Computed values

crystal & symmetry & system & method & result \\
\hline
tetragonal La$_3$WN$_5$ & I4/mcm & - & r2SCAN shifted to the HSE06 gap & calculated onset above band gap 0.69 eV; onset of direct absorption at 10 per μm 2.90 eV; direct absorption at 589 nm 0.19 per μm; efficiency of an ideal solar cell 0.5 μm thick by direct absorption 13.9 % \\
tetragonal La$_2$RuSe & P4mm & 99Ru nuclear gamma resonance (NGR) spectrum & r2SCAN+rVV10 & isomer shift against Ru metal (Ru) -0.10 mm/s; quadrupole coupling (Ru) 0.40 mm/s; field gradient Vzz (Ru) 5.21 ×10²¹ V/m²; field gradient's asymmetry (Ru) 0.00 \\